Computed values

At the r2SCAN meta-GGA level, Y₈P₃OS₄ (space group R3̄m, No. 166) shows an average Bader volume of Y of 15.2 Å^3, an average Bader volume of P of 28.9 Å^3, an average Bader volume of O of 17.4 Å^3 and an average Bader volume of S of 27.5 Å^3.

At the r2SCAN+U level, K₃Mn₄F₁₂ (space group Im3̄m, No. 229) shows a volume of 14.6 A^3/atom.

At the r2SCAN meta-GGA level, NiPd4Zn3 (space group P4/mmm) shows an intraband plasma frequency of 4.66 eV, an rms Fermi velocity ⟨v_F²⟩^(1/2) of 4.75 ×10⁵ m/s, a product of electrical resistivity ρ and carrier mean free path λ of 13.5 ×10⁻¹⁶ Ω m², a lowest plasma frequency ωp of 4.46 eV, a maximum plasma frequency of 4.75 eV and a ρ0λ along the best axis of 12.9 ×10⁻¹⁶ Ω m².

At the r2SCAN meta-GGA level, KClF₆ (space group R3̄, No. 148) shows an energy separation between the two highest valence bands of 1.49 eV.

According to r2SCAN meta-GGA, Rb₃Ga₂F₉ (space group P6₃/mmc, No. 194) has an electron effective mass of 0.60 m0.

At the r2SCAN meta-GGA level, Ca₂Zn₃Ga₄Al (space group P4̄m2, No. 115) shows an intraband plasma frequency of 5.28 eV, an rms Fermi velocity ⟨v_F²⟩^(1/2) of 8.42 ×10⁵ m/s, a product of electrical resistivity ρ and carrier mean free path λ of 16.5 ×10⁻¹⁶ Ω m², a lowest plasma frequency ωp of 3.27 eV, a maximum plasma frequency of 6.04 eV and a ρ0λ along the best axis of 13.3 ×10⁻¹⁶ Ω m².

At the r2SCAN meta-GGA level, Ag10Ge3S11 (space group P-1) shows a hole effective mass mh* at 19° from [100] of 1.1 m0, a hole eff. mass (10° from [101̄]) of 2.7 m0 and an effective mass of holes at 11° to the ac-plane normal of 5.8 m0.

At the r2SCAN meta-GGA level, Nb₄AuSiC₂ (space group P6̄m2, No. 187) shows a reflectance at 450 nm of 48 %, a reflectance at 550 nm of 50 %, a reflectance at 633 nm of 53 % and a reflectance at 650 nm of 53 %.

According to r2SCAN meta-GGA, CaSn₄ (space group Imma, No. 74) has a ρλ product along the least favorable axis of 25.7 ×10⁻¹⁶ Ω m².

According to r2SCAN shifted to the HSE06 gap, BaSrGe (space group Pnma, No. 62) has a RI at 589 nm (along a) of 3.56, an index of refraction for b-polarized light (589 nm) of 3.46 and an index of refraction along c at a wavelength of 589 nm of 4.32.

According to r2SCAN+rVV10, La6SeBr8 (space group R-3) has a volume of 31.6 A^3/atom.

According to r2SCAN+rVV10, CsScGeS3 (space group P21/m) has a principal EFG component Vzz at the Cs site of -10.9 ×10²¹ V/m², a η of the EFG at Cs of 0.55, a size of the Cs NMR quadrupolar coupling CQ of 0.902 MHz, a Cs NQR frequency ν_NQR (highest line) of 0.187 MHz, a principal EFG component Vzz at the Sc site of 0.34 ×10²¹ V/m² and a η of the EFG at Sc of 0.60.

According to r2SCAN meta-GGA, SrTcPH (space group P4/nmm, No. 129) has an ε2^inter(3 eV) of 7.1 and an ε2^inter(5 eV) of 5.2.

According to r2SCAN meta-GGA, Y₄N₂S₃ (space group C2/m, No. 12) has a principal EFG component Vzz at the N site of -1.99 ×10²¹ V/m², a η of the EFG at N of 0.05, a size of the N NMR quadrupolar coupling CQ of 0.984 MHz and a N NQR frequency ν_NQR (highest line) of 0.750 MHz.

At the r2SCAN meta-GGA level, Ba2B12H12 (space group Fm-3) shows a Ba magnetic moment of 0.09 Bohr magnetons.

According to r2SCAN+rVV10, NaSrYBr₆ (space group P3̄1c, No. 163) has a volume of 33.4 A^3/atom.

According to r2SCAN+rVV10, CsNa₂BiBr₆ (space group R3, No. 146) has a principal EFG component Vzz at the Cs site of 5.74 ×10²¹ V/m², a η of the EFG at Cs of 0.00, a size of the Cs NMR quadrupolar coupling CQ of 0.476 MHz, a Cs NQR frequency ν_NQR (highest line) of 0.102 MHz, a principal EFG component Vzz at the Bi site of -4.35 ×10²¹ V/m² and a η of the EFG at Bi of 0.00.

At the r2SCAN+rVV10 level, Ba5Ga2N4 (space group Cmce) shows a volume dependence of the magnetic moment, ∂ln m/∂ln V of 0.52 and a hydrostatic bulk modulus of 42.8 GPa.

At the r2SCAN+rVV10 shifted to the HSE06 gap level, K2PdBr2Cl4 (space group I4/mmm) shows a long-wavelength limit of the optical refractive index n∞ of 2.18, an optical permittivity ε_opt of 4.76, a refractive index n (λ = 589 nm) of 2.56, a zero-frequency electronic birefringence Δn(0) of 0.197, a 589 nm birefringence of 0.430 and a photon energy at which the direct absorption coefficient reaches 1 μm⁻¹ of 2.29 eV.

At the r2SCAN shifted to the HSE06 gap level, Li₄ScOsO₆ (space group C2, No. 5) shows a n(589 nm, E ⊥ ab) of 2.09, a RI at 589 nm (along a) of 2.17 and an index of refraction for b-polarized light (589 nm) of 2.18.

According to r2SCAN+rVV10, EuAl2Cl8 (space group P2/c) has a depth of the other spin channel's band edge below the valence band maximum of 3.94 eV and a conduction band edge splitting ΔEc between spin channels of 0.24 eV.

According to r2SCAN meta-GGA, VNi₉Al₂ (space group P4/mmm, No. 123) has a formation energy per atom of -0.38 eV/atom.

At the r2SCAN meta-GGA level, PbTiO3 (space group P21/c) shows an electron mass 7° off the c-axis of 0.66 m0, a b-axis electron effective mass of 1.3 m0 and a me* (7° from a*) of 1.4 m0.

According to r2SCAN+rVV10, TlAsBr₃ (space group C2/m, No. 12) has a n(Tl 6s) per atom summed over filled states of 1.9, an occupied Tl 6s band centre relative to the VBM of -3.79 eV, a n(Tl 6p) per atom summed over filled states of 0.8, a n(As 4s) per atom summed over filled states of 1.8, an occupied As 4s band centre relative to the VBM of -10.26 eV and a n(As 4p) per atom summed over filled states of 2.7.